{"compound": "melt-quenched amorphous InGaZnO4 (quench rate 3 K/ps)", "system": "O atom (bonded to 3 In and 1 Ga; to 2 In and 1 Ga without the defect; 2.48 Å from the defect) at an O vacancy with one H 2.2 Å away (charge -1; as H on metal; the missing O was bonded to 2 Ga and 1 Zn; the metals nearest to the vacant site are Ga at 1.6 Å, Ga at 1.6 Å, Zn at 2.1 Å, Ga at 3.2 Å and Zn at 3.4 Å)", "method": "DFT (r2SCAN)", "remark": "such values missed their lab check; a learned potential made the glass; metals trap two of the electrons, and in HSE06 such forms are almost never as stable as charge +1", "quadrupole coupling C_Q of ¹⁷O [MHz]": 3.96, "field-gradient asymmetry η": 0.60}
{"compound": "polar orthorhombic (Pca21) HfO2 with Y on 6.25% of the cation sites and compensating vacancies on 1.56% of the O sites, with the dopants filling adjacent cation planes in turn, normal to the polar phase's b axis", "system": "fully relaxed Hf30Y2O63 supercell", "method": "DFT-PBEsol", "remark": "not checked against measurements", "Hill bulk modulus [GPa]": 209, "Hill shear modulus [GPa]": 104}
{"compound": "amorphous In-Ga mixed oxide with a molar In-to-Ga ratio of 1:1", "system": "Ga atom (bonded to 5 O; 2.47 Å from the defect) at interstitial H (charge +1; as a hydroxyl; nearest metals Ga at 2.4 Å, Ga at 2.5 Å, In at 2.6 Å, In at 2.6 Å and In at 2.7 Å)", "method": "HSE06 on r2SCAN geometries", "remark": "such values missed their lab check; a learned potential made the glass", "quadrupole coupling C_Q of ⁷¹Ga [MHz]": -22.9}
{"compound": "oxidation of the In–P bond in the InP cluster model In(OH)2(H2O)-PH2 by Br2 in aqueous solution", "system": "explicit solvation by 3 extra H2O, etchant conc. 1 M, nonconcerted oxidation, alternate mechanism to the lowest found", "method": "LC-ωPBE-D3(BJ)/SMD//B3LYP-D4", "remark": "this method missed its lab check; rough, as a constrained structure stands in for a saddle; the metal has fewer neighbors than in many solids, so may react far more easily than its film; the metal may hold too few waters; ωB97M-V's barriers on metals are below measured ones", "Gibbs energy barrier at 25 °C (largest rise from the reactants or any minimum reached first) [kJ/mol]": 7.3}
{"compound": "amorphous InGaZnO_x (In/Ga/Zn molar ratio 2/1/3)", "system": "Zn atom (bonded to 4 O; 3.26 Å from the defect) at an O vacancy holding one H (charge -1; as H on metal; the missing O was bonded to 1 In and 2 Zn; nearest metals Zn at 1.2 Å, In at 1.8 Å, Zn at 2.0 Å, Zn at 3.2 Å and Zn at 3.3 Å)", "method": "DFT (r2SCAN)", "remark": "such values missed their lab check; a learned potential made the glass; it may ionize in a larger cell; metals trap two of the electrons, and in HSE06 such forms are almost never as stable as charge +1", "quadrupole coupling C_Q of ⁶⁷Zn [MHz]": -29.1, "field-gradient asymmetry η": 0.50}
{"compound": "clean Mo(110)", "system": "C atom (bonded to 3 H and C; C-C 1.51 Å) of intact adsorbed Ru(EtCp)2, surface coverage 0.89 nm⁻²", "method": "r2SCAN ΔSCF on r2SCAN+rVV10 geometries", "remark": "not checked against measurements; partly dissociated, with a bond stretched by over 18%", "core-level C 1s binding-energy shift (relative to C bonded to 3 H and C in gaseous Ru(EtCp)2, after adding the adsorbate-free surface's work function) [eV]": -0.78, "initial-state part of the C 1s shift (relative to C bonded to 3 H and C in gaseous Ru(EtCp)2, after adding the adsorbate-free surface's work function) [eV]": 1.61, "final-state (screening) part of the C 1s shift (relative to C bonded to 3 H and C in gaseous Ru(EtCp)2, after adding the adsorbate-free surface's work function) [eV]": -2.39}
{"compound": "reaction Ru(EtCp)(dmpd)* → Ru(EtCp)* + dmpd* on Ru(0001) precovered with 3.8 NH per nm²", "system": "1.59 nm² cell, dmpd: 2,4-dimethylpentadienyl", "method": "harmonic transition-state theory on rev-vdW-DF2", "remark": "this method missed its lab check on clean surfaces' barriers; the barrier may be too high, as the path starts above the reactants' lowest state; the path may rise further; only an estimate, as no saddle converged; may be too fast, as any rise to the separated fragments isn't counted", "log10 of the forward rate constant in s⁻¹ (200 °C)": -1.8, "log10 of the forward rate constant in s⁻¹ (300 °C)": 0.7, "log10 of the forward rate constant in s⁻¹ (400 °C)": 2.5, "log10 of the reaction probability per collision from the gas (300 °C, if the layer doesn't block it)": -9.3}
{"compound": "RuO2/o-Hf0.5Zr0.5O2/RuO2 stack in short circuit ((001)-oriented Pca2_1 film, O-terminated (100) electrodes)", "system": "8 cation planes thick, ordered alloy, rutile RuO2 strained to fit the film, abrupt single-domain model, polarization counted from cubic fluorite, with 1/2 N added for each outermost cation at its top interface, polarized toward the top interface, at the interface that the polarization points toward", "method": "r2SCAN+rVV10", "remark": "not checked against measurements; the film reconstructed here", "areal density of N-N bonds [per nm²]": 1.3, "shortest length of N-N bonds [Å]": 1.13, "mean length of N-N bonds [Å]": 1.13}
{"compound": "3C-carborundum", "space_group": "F-43m", "system": "Co replacing Si (Co_Si), 3C polytype, charge -1, spin 2, about D2d symmetry, nucleus: Si with 4 C at 1.85 to 1.89 Å, 3.08 Å from the atom with the most spin, mean of 8 alike", "method": "hybrid DFT (HSE06)", "remark": "the isotropic part lacks core polarization", "isotropic ²⁹Si hyperfine coupling a [MHz]": -1.01, "axial ²⁹Si hyperfine coupling b (A∥ = a + 2b) [MHz]": -0.43}
{"compound": "M-phase (P21/c) HfO2 (111) film with 6 layers of metal ions and vacuum on both sides", "system": "Hf-site Gd doping at mid-thickness, 2 Gd and 1 vacant O site per 49 Å² of film, uncapped", "method": "one-shot HSE06 on r2SCAN+rVV10 orbitals and geometries", "remark": "not checked against measurements; the k-mesh can miss a band edge; 4f levels left out", "ionisation energy (face with the higher vacuum level) [eV]": 7.93, "ionisation energy (face with the lower vacuum level) [eV]": 7.69, "electron affinity (face with the higher vacuum level) [eV]": 2.72, "electron affinity (face with the lower vacuum level) [eV]": 2.48, "calculated band gap (counting any surface states) [eV]": 5.2}
{"compound": "ordered Ga0.75Al0.25P", "space_group": "P-43m", "system": "Pd replacing Ga (Pd_Ga), ordered alloy", "method": "DFT (r2SCAN)", "Bader charge of the Pd atom (defect charge -2) [e]": -0.13, "Bader charge of the Pd atom (defect charge -3) [e]": -0.26}
{"compound": "amorphous In-Ga-Zn oxide (In:Ga:Zn = 1:3:6)", "system": "In atom (neighbours O at 2.02, 2.13, 2.14, 2.23 and 2.29 Å; nearest metal Zn at 3.00 Å; 4.92 Å from the defect) at an O vacancy with one H 2.4 Å away (charge 0; as H on metal; the missing O was bonded to 1 Ga and 2 Zn; the metals nearest to the vacant site are Zn at 1.6 Å, Ga at 1.8 Å, Ga at 2.7 Å, Zn at 2.9 Å and Zn at 3.4 Å)", "method": "LAK on r2SCAN geometries", "remark": "not checked against measurements; a learned potential made the glass; the isotropic part lacks core polarization; this form is never the stable one in HSE06", "isotropic ¹¹⁵In hyperfine coupling [MHz]": 55.2, "principal ¹¹⁵In hyperfine value (smallest in size) [MHz]": 52.7, "principal ¹¹⁵In hyperfine value (middle in size) [MHz]": 53.1, "principal ¹¹⁵In hyperfine value (largest in size) [MHz]": 59.8}
{"compound": "gaseous HfCp(NMe2)3", "system": "name: (cyclopentadienyl)tris(dimethylamido)hafnium", "method": "binary-encounter-Bethe (BEB) theory on G0W0 levels//ωB97X-D3(BJ)", "remark": "not checked against measurements", "total electron-impact ionization cross section at 50 eV [Å²]": 42.2, "total electron-impact ionization cross section at 70 eV [Å²]": 44.2, "total electron-impact ionization cross section at 100 eV [Å²]": 42.7, "total electron-impact ionization cross section at 200 eV [Å²]": 33.6, "total electron-impact ionization cross section at 500 eV [Å²]": 19.5, "total electron-impact ionization cross section at 1000 eV [Å²]": 11.8}
{"compound": "fluorinated w-ZnO(10-10) (11.9 F/nm²)", "system": "ligand transfer F* + SiFCl3 → Cl* + SiF2Cl2, which hands Cl to a top Zn atom (originally bonded to 4 F and 1 O), 1.34 nm^2 surface supercell", "method": "transition-state theory on RPBE//r2SCAN+rVV10", "remark": "r2SCAN+rVV10 missed its lab check on barriers; the surface is metastable, as it has a lower form", "log10 of the rate of crossing the barrier in s⁻¹ (from the gas at 1 Torr, per free site, 150 °C)": -13.4, "log10 of the rate of crossing the barrier in s⁻¹ (from the gas at 1 Torr, per free site, 250 °C)": -10.6, "log10 of the rate of crossing the barrier in s⁻¹ (from the gas at 1 Torr, per free site, 350 °C)": -8.8}
{"compound": "a-In2O3", "system": "O atom (bonded to 3 In; 3.33 Å from the defect) at interstitial H (charge +1; as a hydroxyl; nearest metals In at 2.4 Å, In at 2.7 Å, In at 2.7 Å, In at 2.8 Å and In at 2.8 Å)", "method": "DFT (r2SCAN)", "remark": "such values missed their lab check; a learned potential made the glass", "quadrupole coupling C_Q of ¹⁷O [MHz]": 4.51, "field-gradient asymmetry η": 0.71}
{"compound": "amorphous InGaZnO_x (In/Ga/Zn molar ratio 2/1/2)", "system": "H atom (of a hydroxyl; nearest O at 0.968 and 2.09 Å; its O has Zn at 2.03 Å (which has 5 O), Zn at 2.20 Å (4 O), In at 2.28 Å (5 O)) at interstitial H (charge +1; as a hydroxyl; nearest metals Zn at 2.5 Å, Zn at 2.6 Å, In at 2.8 Å, In at 2.8 Å and In at 3.2 Å)", "method": "HSE06 on r2SCAN geometries", "remark": "such values missed their lab check, which had only other elements; a learned potential made the glass; includes a lasting rearrangement of the glass", "quadrupole coupling C_Q of ²H [MHz]": 0.294, "field-gradient asymmetry η": 0.01}